Calculated properties

[Cu(C₆H₈N₃O₂)(H₂O)₄]+ in water, octahedral, doublet, ligand bound by 1 amine N and 1 ring N, protonated at ring N; ligand, in any protonation state: L-histidinate
functional: ωB97M-V/SMD//B3LYP-D4 with 12 explicit outer waters
total IAO charge on the outer water molecules: 0.08 e

[Ce(C₂O₄)(OH)(H₂O)₅]+ in water, square antiprismatic, singlet, ligand bound by 2 carboxyl O; ligand, in any protonation state: oxalate
functional: ωB97M-V/SMD//B3LYP-D4 with 12 explicit outer waters
total IAO charge on the outer water molecules: 0.47 e

[Pt(C₂H₄NO₂)(OH)₃(H₂O)] dissolved in water, octahedral, singlet, ligand bound by 1 amine N and 1 carboxyl O; ligand, in any protonation state: glycinate
functional: ωB97M-V/SMD//B3LYP-D4 with 12 explicit outer waters
total IAO charge on the outer water molecules: -0.10 e

[Y(C₆H₄O₇)(H₂O)₅]- (solvent: water), dodecahedral, singlet, ligand bound by 1 alcohol O and 2 carboxyl O; ligand, in any protonation state: citrate
functional: ωB97M-V/SMD//B3LYP-D4 with 12 explicit outer waters
total IAO charge on the outer water molecules: -0.32 e

[Y(H₂PO₄)₂(H₂O)₆]+ in water, square antiprismatic, singlet, ligand bound by 2 phosphoryl O, protonated at phosphoryl O ×4; ligand, in any protonation state: phosphate
functional: ωB97M-V/SMD//B3LYP-D4 with 12 explicit outer waters
total IAO charge on the outer water molecules: 0.49 e

aqueous [Mg(C4H5O6)(H2O)5]⁺, octahedral, singlet, ligand bound by 1 carboxyl O, protonated at alcohol O ×2 and carboxyl O; ligand, in any protonation state: L-tartrate
functional: ωB97M-V/SMD//B3LYP-D4 with 12 explicit outer waters
total IAO charge on the outer water molecules: 0.31 e

[Ce(P₂O₇)(H₂O)₆]- (solvent: water), square antiprismatic, doublet, ligand bound by 2 phosphoryl O; ligand, in any protonation state: pyrophosphate
functional: ωB97M-V/SMD//B3LYP-D4 with 12 explicit outer waters
total IAO charge on the outer water molecules: -0.18 e

[Pb(C₆H₅O₂)(H₂O)₂]+ in water, seesaw, singlet, ligand bound by 1 phenolic O and 1 phenolic OH, protonated at coordinated phenolic O; ligand, in any protonation state: catecholate
functional: ωB97M-V/SMD//B3LYP-D4 with 12 explicit outer waters
total IAO charge on the outer water molecules: 0.15 e

V(C₂H₄O₂)(OH)(H₂O)₄²⁺ (aq), octahedral, triplet, ligand bound by 1 carboxyl O, protonated at carboxyl O; ligand, in any protonation state: acetate
functional: ωB97M-V/SMD//B3LYP-D4 with 12 explicit outer waters
total IAO charge on the outer water molecules: 0.68 e

Cr(C₆H₅O₂)(H₂O)₄²⁺ (aq), octahedral, quartet, ligand bound by 1 phenolic O and 1 phenolic OH, protonated at coordinated phenolic O; ligand, in any protonation state: catecholate
functional: ωB97M-V/SMD//B3LYP-D4 with 12 explicit outer waters
total IAO charge on the outer water molecules: 0.73 e

[Au(C₃H₂O₄)(OH)(H₂O)] dissolved in water, square planar, singlet, ligand bound by 2 carboxyl O; ligand, in any protonation state: malonate
functional: ωB97M-V/SMD//B3LYP-D4 with 12 explicit outer waters
total IAO charge on the outer water molecules: 0.10 e

aqueous [Cd(SO₄)₂(H₂O)₄]²⁻ ion, octahedral, singlet, ligand bound by 2 sulfuryl O; ligand, in any protonation state: sulfate
functional: ωB97M-V/SMD//B3LYP-D4 with 12 explicit outer waters
total IAO charge on the outer water molecules: -0.29 e

aqueous [Ru(C₂O₄)₂(H₂O)₂]²⁻ ion, octahedral, singlet, ligand bound by 4 carboxyl O; ligand, in any protonation state: oxalate
functional: ωB97M-V/SMD//B3LYP-D4 with 12 explicit outer waters
total IAO charge on the outer water molecules: -0.44 e

aqueous [MoO(C3H2O4)(H2O)3], octahedral, singlet, ligand bound by 2 carboxyl O; ligand, in any protonation state: malonate
functional: ωB97M-V/SMD//B3LYP-D4 with 12 explicit outer waters
total IAO charge on the outer water molecules: 0.21 e

[NbO(C₃H₂O₄)(C₃H₃O₄)(H₂O)₂] dissolved in water, pentagonal bipyramidal, singlet, ligand bound by 4 carboxyl O, protonated at carboxyl O; ligand, in any protonation state: malonate
functional: ωB97M-V/SMD//B3LYP-D4 with 12 explicit outer waters
total IAO charge on the outer water molecules: 0.18 e

[Sn(C₂O₄)(OH)(H₂O)]- (solvent: water), seesaw, singlet, ligand bound by 2 carboxyl O; ligand, in any protonation state: oxalate
functional: ωB97M-V/SMD//B3LYP-D4 with 12 explicit outer waters
total IAO charge on the outer water molecules: -0.35 e

aqueous [MoO2(C4H4O5)(OH)(H2O)]⁻, octahedral, singlet, ligand bound by 1 alcohol O and 1 carboxyl O, protonated at carboxyl O; ligand, in any protonation state: L-malate
functional: ωB97M-V/SMD//B3LYP-D4 with 12 explicit outer waters
total IAO charge on the outer water molecules: -0.11 e

aqueous [Zr(C3H2O4)(OH)(H2O)4]⁺, pentagonal bipyramidal, singlet, ligand bound by 2 carboxyl O; ligand, in any protonation state: malonate
functional: ωB97M-V/SMD//B3LYP-D4 with 12 explicit outer waters
total IAO charge on the outer water molecules: 0.40 e

Hf(C₆H₅O)(OH)(H₂O)₆²⁺ (aq), dodecahedral, singlet, ligand bound by 1 phenolic O; ligand, in any protonation state: phenolate
functional: ωB97M-V/SMD//B3LYP-D4 with 12 explicit outer waters
total IAO charge on the outer water molecules: 0.62 e

[Cu(NH₃)(H₂O)₅]3+ cation in aqueous media, S = 1 state in an octahedral environment
functional: ωB97M-V/SMD//B3LYP-D4 with 12 explicit outer waters
remark: a structure keeps a stray imaginary mode
total IAO charge on the outer water molecules: 0.87 e

aqueous [VOF₃(OH)]²⁻ ion, trigonal-bipyramidal geometry, spin doublet
functional: ωB97M-V/SMD//B3LYP-D4 with 12 explicit outer waters
total IAO charge on the outer water molecules: -0.49 e